PET-OMat-S (machine-learned potential) run on NiPt₆In [P4/mmm, No. 123] finished: E_form = -0.19 eV/atom
r²SCAN run on ordered Ba₀.₅Ca₀.₅IrO₄ [C2, No. 5] finished: E_form = -1.55 eV/atom
rMS-RPBEl run on NbMoO₅ [Pmma, No. 51] (remark: doubtful: it includes the strain energy of another functional's geometry) finished: E_form = -2.00 eV/atom
PET-OMAD-S (machine-learned potential) run on Cu2ZnSiSSe3 [Cm], Cm order with 50% unlike pairs finished: E_form = -0.43 eV/atom
r²SCAN run on RuCo4Ir3 [Pmmm] (remark: doubtful: it includes the strain energy of another functional's geometry) finished: E_form = 0.14 eV/atom
SCAN+rVV10 run on VRe₂ [Fd3̄m, No. 227] (remark: doubtful) finished: E_form = 0.05 eV/atom
HSE run on CoPtRh₃Al₃ [P4mm, No. 99] finished: E_form = -0.78 eV/atom
r²SCAN run on Pb₂ZnSn₃S₆ [C2/m, No. 12] (remark: doubtful: it includes the strain energy of another functional's geometry) finished: E_form = -0.53 eV/atom
r2SCAN+D3(BJ) run on C6H4F4Cl2N2 [P-1] finished: E_form = -0.57 eV/atom
r2SCAN+rVV10 run on CuNCO [Cm, No. 8] finished: E_form = -0.30 eV/atom
r²SCAN run on Ta₂Co₃Ir [R3̄m, No. 166] finished: E_form = -0.27 eV/atom
LDA run on Zr₂PdSi₂ [Immm, No. 71] (remark: doubtful: it includes the strain energy of another functional's geometry) finished: E_form = -1.00 eV/atom
BLYP run on VMoB₂ [Cc, No. 9] (remark: doubtful: it includes the strain energy of another functional's geometry) finished: E_form = -0.53 eV/atom
LDA run on Zn₅OTe₄ [I4̄, No. 82] finished: E_form = -0.57 eV/atom
LDA run on RuBi₂ [C2/m, No. 12] finished: E_form = 0.13 eV/atom
GGA-PBEsol run on SiO₂ [I4₁/amd, No. 141], started as anatase finished: E_form = -2.72 eV/atom; vs experimental value: SiO2 (alpha quartz, P3121): formation enthalpy -910.94 kJ/mol